Calculated properties

When gaseous AsH2(NiPr2) is calculated with PBE0-D3(BJ), the dipole moment μ is 1.03 D, the orbital energy of the HOMO is -6.12 eV, the calculated E_LUMO − E_HOMO is 5.83 eV, the zero-point correction is 553.5 kJ mol⁻¹, the standard molar entropy S°_m(298 K) is 436 J/(mol K) and the harmonic IR peak position of the most intense band is 2079 cm-1.
We ran scalar-relativistic r²SCAN on an isolated system of one neutral zirconium atom and one neutral barium atom (zero of energy at infinitely separated atoms, lowest electronic state obtained) (remark: not checked against measurements; r2SCAN's free Zr atom has a configuration that isn't the lowest in CCSD(T)) and found that its interatomic potential at 1.1 Å is 184.8 eV, its interatomic potential at 1.2 Å is 125.5 eV, its interatomic potential at 1.3 Å is 85.72 eV, its interatomic potential at 1.4 Å is 57.94 eV, its interatomic potential at 1.5 Å is 38.81 eV and its interatomic potential at 1.6 Å is 25.84 eV.
When the etch reaction CuCl2(s) + HBr(g) → CuClBr(g) + HCl(g) of bulk CuCl2 (C2/m) is calculated with HSE06-D3(BJ)//r²SCAN+rVV10 (remark: only r2SCAN+rVV10 has a lab check's verdict), the total reaction energy per atom removed is 1.89 eV.
We ran ωB97M-V//ωB97X-D3(BJ) on the reaction SO(OH)2⁺(g) → SO2(OH)⁺(g) + H(g) (parent molecule: sulfurous acid) (remark: not checked against measurements) and found that its ΔE_diss(0 K) is 3.02 eV.
We ran HSE06 on fluorine incorporated in place of oxygen in the amorphous Ga2O3 network (O site, d(Ga–O) = 1.83, 1.90, 1.93 Å in the defect-free cell, EF = E_CBM, chemical potentials from ½F2 and ½O2) (remark: a learned potential made the glass; not checked against measurements; one site in one model; includes a lasting rearrangement of the glass) and found that its defect formation energy, q = -1 is 0.62 eV.
When a substitutional aluminum atom next to interstitial hydrogen (Al_C–H_i) in C (carbon) (#227) (most stable geometry for each charge state) is calculated with DD-r²SCAN (remark: the pair may not be bound), the relaxation volume at charge -1, Fermi level at the top of the valence band is 15.0 Å3, the relaxation volume (charge state -1, electron reservoir at the CBM) is 14.2 Å3, the minimum dE_f/dε over defect orientations for biaxial tensile strain in the (001) plane, q = -1, EF at the VBM is -836 meV/%, the maximum dE_f/dε over defect orientations for biaxial tensile strain in the (001) plane, q = -1, EF at the VBM is -687 meV/%, the dE_f/dε for uniaxial stress ∥ [110] (ε > 0 in tension, q = -1, EF = E_VBM, min. over orientations) is -530 meV/% and the maximum strain derivative of the defect formation energy over orientations, uniaxial tension along [110], charge state -1, Fermi level at the VBM is -292 meV/%.
When WCl6 + Al(C2H5)3 → W(C2H5)Cl5 + Al(C2H5)2Cl (gas-phase ligand exchange) is calculated with PBE0-D3(BJ)//ωB97X-D3(BJ) (remark: not checked against measurements), the Δ‡H at 298 K (singlet PES, referenced to separated reactants) is 49.6 kJ mol⁻¹.
When a Zn atom (neighbours O at 1.91, 1.98, 2.17 and 2.20 Å; nearest metal In at 2.79 Å; 2.19 Å from the defect) at an O vacancy (charge +1; the missing O was bonded to 1 In and 2 Zn; nearest metals Zn at 1.7 Å, Zn at 2.2 Å, In at 2.2 Å, Zn at 2.8 Å and In at 3.2 Å) in amorphous indium gallium zinc oxide with an atomic ratio of In:Ga:Zn = 1:1:2 is calculated with HSE06 on r²SCAN geometries (remark: a learned potential made the glass; it may ionize in a larger cell; this form is never the stable one in HSE06), the local s spin magnetization inside the PAW sphere is 0.008 electrons, the p-projected spin density integrated over the atomic PAW sphere is 0.011 electrons and the atomic d spin population ρd within the PAW radius is 0.012 electrons.
When CaCu5-type SrCu5 (r2SCAN-relaxed structure) is calculated with r2SCAN, the ρ₀λ product along a (constant mean free path approximation) is 14.3 ×10⁻¹⁶ Ω m², the product of bulk resistivity and electron mean free path for current along c, with constant mean free path is 7.18 ×10⁻¹⁶ Ω m² and the constant-mean-free-path ρλ (harmonic mean over the three principal axes) is 10.7 ×10⁻¹⁶ Ω m².
We ran HSE06-D3//r²SCAN+rVV10 on HNMe2 adsorbed on 4H-SiC(0001), with one OH on each top Si atom (non-dissociative adsorption, θ = 1.02 nm⁻²) (remark: not checked against measurements; an idealized termination) and found that its electronic adsorption energy ΔE_ads, exothermic negative is -0.62 eV.
When interstitial O in amorphous InGaZnO4 (at a site where it rests at charge 0 as a peroxide ion, with O bonded to In at 2.24 Å, In at 2.25 Å, In at 2.30 Å, and O bonded to Ga at 2.09 Å, Ga at 2.32 Å, Fermi level at the conduction band minimum, against ½O2) is calculated with DD-PBE0 (remark: a learned potential made the glass; not checked against measurements, and a related check on crystals missed; a single hole may be bound too weakly; one site in one model), the defect formation energy, q = -1 is -0.25 eV.
When a zinc-on-indium substitution (Zn_In) in bixbyite diindium trioxide (#206) (charge +1, spin 1, on the In site with 6 O at a mean 2.19 Å, about C2 symmetry, nucleus: O with 3 In at 2.16 to 2.27 Å, with the most spin, mean of 2 alike) is calculated with DD-PBE0 on HSE06 geometries (remark: a lower, rearranged state exists), the ¹⁷O hyperfine coupling (Axx + Ayy + Azz)/3 is -22.4 MHz, the anisotropic ¹⁷O hyperfine coupling constant b (A∥ = a + 2b) is -59.8 MHz, the CQ(¹⁷O) is -12.7 MHz and the spin density integrated over the atom's Voronoi cell is 0.797 electrons.
We ran ωB97M-V//ωB97X-D3(BJ) on the gas-phase dissociation Ta(NH2)3 → Ta(NH2)2 + NH2 (remark: not checked against measurements) and found that its ΔE_diss(0 K) is 4.27 eV.
We ran a collision-limit estimate on ωB97M(2)//PBE0-D3(BJ) with Lindemann falloff on the gas-phase reaction CH3C(CH3)NC(CH3)O → CH3C(CH3)N + CH3CO (remark: not checked against measurements) and found that its log10 of the upper-bound rate coefficient in s⁻¹ (300 °C, 100 Pa N2 buffer gas) is -10.0.
We ran binary-encounter-Bethe (BEB) theory on Hartree-Fock orbitals with an ωB97M-V threshold on gaseous CFBr2 (name: dibromofluoromethyl radical) (remark: not checked against measurements) and found that its kiz (Maxwellian, Te = 2 eV) is 2.6e-16 m³/s, its kiz (Maxwellian, Te = 3 eV) is 2.1e-15 m³/s, its kiz (Maxwellian, Te = 5 eV) is 1.4e-14 m³/s and its kiz (Maxwellian, Te = 10 eV) is 6.9e-14 m³/s.
We ran r²SCAN+rVV10 on the etch step (*Ge)2(*GeH)Si(OH) + H2O(g) + H2O(g) → (*Ge)(*GeH)Si(OH)2 + *GeH + H2O(g) (H2O breaking the Si-Ge back bond, with a second H2O as the proton's relay) on H-covered Si0.5Ge0.5(100) surface (2×1, 1 H on each dimer atom) (attack on the 2.39 Å bond of the Si with pre-reaction bonds to O (1.66 Å) and Ge (2.39, 2.39, 2.46 Å), in a cell of 1.22 nm²) (remark: this method missed its lab check on barriers; one random arrangement of the alloy) and found that its intrinsic activation barrier (referenced to the adsorbed reactants) is 1.40 eV, its saddle-point energy relative to the separated-reactant asymptote is 0.39 eV and its backward activation energy Ea,b (adsorbed products as reference) is 1.19 eV.